First-principles data

formula & symmetry & functional & net spin moment [μB/atom] \\
\hline
intermetallic RhNi$_{3}$ & #139 & PBEsol+SOC & 0.66 \\